PtSi growth on Si-terminated PtSi(011) (unit cell with b < a < c) by thermal ALD with PtF₆ dosed first and Si₂H₆ second, doses: 10 Pa for 2 s then 100 Pa for 10 s, with 5 s purges; a mean-field microkinetic model on r2SCAN+rVV10//rev-vdW-DF2 (worse than guessing on published processes) (remark: this model missed its lab check; some by-products' volatility is assumed; saturation is unsure, as dense layers rebuild the surface; self-limited growth; the amount may depend on the film's assumed reach); net Pt growth per cycle (300 °C) 4.7 atoms/nm²; net Si growth per cycle (300 °C) 4.7 atoms/nm²; net Pt growth per cycle (400 °C) 9.6 atoms/nm²; net Si growth per cycle (400 °C) 9.6 atoms/nm²